Ti2FePtSb2 [I-42d] by r2SCAN => n_o 4.408, refractive index for polarisation parallel to the c-axis 4.351
CaMg2BiP [P3m1] by r2SCAN => n_o 2.968, refractive index for polarisation parallel to the c-axis 3.010
TeO2 [C2] by r2SCAN => index of refraction for b-polarized light 1.939, n for E ∥ (θ = 55° from z, φ = 180° from x) 2.091, n for E ∥ (θ = 35° from z, φ = 0° from x) 2.312; vs expt.: TeO2 (P41212): refractive index = 2.208 (at 1000 nm, in the basal plane)
chalcopyrite CdSnP2 [I-42d] by r2SCAN and r2SCAN+rVV10 => n_o 3.243, refractive index for polarisation parallel to the c-axis 3.288; vs expt.: refractive index = 3.1 (chalcopyrite, at 1600 nm, in the basal plane), refractive index = 3.1 (chalcopyrite, at 1600 nm)
gallium niobate [Pnc2] by r2SCAN => refractive index for light polarized along the a axis 2.258, index of refraction for b-polarized light 2.323, refractive index for polarisation parallel to the c-axis 2.168
tetragonal silver cadmium iodide [I-42m] by r2SCAN and r2SCAN+rVV10 => n_o 2.120, refractive index for polarisation parallel to the c-axis 2.126
Rb6Si10O23 [Amm2] by r2SCAN => refractive index for light polarized along the a axis 1.537, index of refraction for b-polarized light 1.543, refractive index for polarisation parallel to the c-axis 1.541
YInSe2 [R3m] by r2SCAN => n_o 2.877, refractive index for polarisation parallel to the c-axis 3.150
Ca2Ta2O7 [Cmc21] by r2SCAN => refractive index for light polarized along the a axis 2.070, index of refraction for b-polarized light 2.005, refractive index for polarisation parallel to the c-axis 2.051
BaBS3 [P1] by r2SCAN => n for E ∥ (θ = 76° from z, φ = 20° from x) 1.915, n for E ∥ (θ = 23° from z, φ = −105° from x) 2.124, n for E ∥ (θ = 72° from z, φ = 114° from x) 2.264
Cu2SiSe2S [Cmc21] by r2SCAN => refractive index for light polarized along the a axis 3.003, index of refraction for b-polarized light 2.895, refractive index for polarisation parallel to the c-axis 3.097
ordered CuGa0.5Al0.5S2 [I-4] by r2SCAN => n_o 2.586, refractive index for polarisation parallel to the c-axis 2.570